formula & symmetry & system & theory & result & experiment \\
\hline
ordered Hf₀.₆Zr₀.₄Se₁.₂Te₀.₈ & No. 156 & - & HSEsol & density of states within about 0.4 eV of the Fermi level 0.161 states/eV per atom & - \\
zinc oxide (ZnO) & No. 61 & (100) facet, slab thickness = 8.2 Å & r2SCAN+D4 & electron affinity 4.0 eV & ZnO (P63mc): electron affinity 4.5 eV \\